{"formula": "Y3LuAg2O4", "sg": "No. 38", "xc": "r2SCAN-L", "remark": "doubtful: it includes the strain energy of another functional's geometry", "energy of mixing from Y2AgO2 and Lu2AgO2 in the I4/mmm structure [meV/atom]": 1.285}